DFT results

GGA-PBEsol run on ZrAl (space group Cmcm), antisite mixing between the sublattices, chemical long-range order 0.75 on a scale from 0 for random to 1 for ordered (remark: a cell changed shape, which a film might not allow) finished: typical distance from Al to the nearest Al = 2.65 Å, typical distance from Al to the nearest Zr = 2.86 Å, typical distance from Zr to the nearest Zr = 3.04 Å